amorphous ternary oxide containing indium and zinc in a mole ratio of 1 to 2, Zn atom (bonded to 4 O at 1.94 to 2.07 Å), defect-free, quenched sample 1; r²SCAN with semicore states (remark: such values missed their lab check; a learned potential made the glass); QCC C_Q for Zn-67 21.4 MHz